DFT results

With r2SCAN+U, we obtain for infinite-layer NiLaO2 (T = 600 K) a κL of 3.4 W/(m·K), an isotopically pure lattice thermal conductivity of 3.4 W/(m·K), a κL at 100 nm grain size of 3.0 W/(m·K), a phonon thermal diffusivity Dph of 1.1 mm²/s, an isochoric heat capacity Cv of 3.00 MJ/(m³ K) and a heat-capacity-weighted anharmonic phonon linewidth as a percentage of frequency of 7.9.
With r2SCAN+rVV10, we obtain for defect chalcopyrite zinc aluminum telluride (T = 300 K) a κL along a of 6.1 W/(m·K), a lattice contribution to the b-axis thermal conductivity of 6.1 W/(m·K) and a lattice part of the thermal conductivity along c of 6.5 W/(m·K).
With r²SCAN, we obtain for Mg2CaAs2 [P-3m1, trigonal] (T = 300 K) a κL along a of 7.3 W/(m·K), a lattice contribution to the b-axis thermal conductivity of 7.3 W/(m·K) and a lattice part of the thermal conductivity along c of 6.0 W/(m·K).
With r²SCAN, we obtain for V2FeSe4 [Cm, monoclinic] (T = 600 K) a κL of 1.5 W/(m·K), an isotopically pure lattice thermal conductivity of 1.5 W/(m·K), a κL at 100 nm grain size of 1.2 W/(m·K), a phonon thermal diffusivity Dph of 0.69 mm²/s, an isochoric heat capacity Cv of 2.12 MJ/(m³ K) and a heat-capacity-weighted anharmonic phonon linewidth as a percentage of frequency of 3.9.